Simulation summary

Cs3H2F [No. 139]
functional: HSE06
calculated minimum direct band gap: 3.655 eV

SrNi2Zn3 [No. 191]
functional: r2SCAN
cell parameter a: 5.416 Å
c-axis lattice parameter: 3.866 Å

MgAgCl3 [R-3], neutral Ag vacancy, 40-atom cell
functional: TM
total spin moment per cell: 0.999 μB
largest local spin magnetic moment μ_spin: 0.196 μB

Ag8Cd4Sn4Te15Se [No. 8]
functional: PBEsol
calculated E_gap (HOMO-LUMO): 0.017 eV

NbAuAl2 [No. 123], neutral Al-on-Nb antisite (AlNb), 32-atom cell
functional: M11-L
N(E) within ~0.4 eV of E_F: 0.383 states/eV per atom

HfSn2SiO8 [No. 71]
functional: r2SCAN
cell parameter a: 6.156 Å
unit cell dimension b: 6.532 Å
c-axis lattice parameter: 6.636 Å

(1 1 0)-oriented NbAu4Ag surface [No. 123], 6.1 Å film
functional: PBEsol
surface energy γ: 1.5 J m-2

MnAuZn6 [No. 123]
functional: PBEsol
cell parameter a: 3.923 Å
c-axis lattice parameter: 7.231 Å

LuCu2O4 [No. 88], Cd substitutional on Cu (CdCu), 1 in 8
functional: HSE06
remark: doubtful: the cell isn't fully relaxed
N(E) within ~0.4 eV of E_F: 0.000 states/eV per atom
total spin moment per cell: 3 μB
largest local spin magnetic moment μ_spin: 0.707 μB

Rb2FeI4 [No. 4], neutral I vacancy (VI) (site 1 of 4), 28-atom cell, from the pure elements
functional: r²SCAN+rVV10
remark: doubtful: it includes the strain energy of another functional's geometry
formation energy E_f: 2.8 eV

LaPt4Ni [No. 162], neutral La vacancy (VLa) (next to 6 Ni and 12 Pt), 36-atom cell
functional: HSE06
N(E) within ~0.4 eV of E_F: 0.526 states/eV per atom

(1 1 0)-oriented Hf3Se4 surface [No. 12], 13.7 Å film
functional: PET-OMat-S (machine-learned potential)
surface energy γ: 0.7 J m-2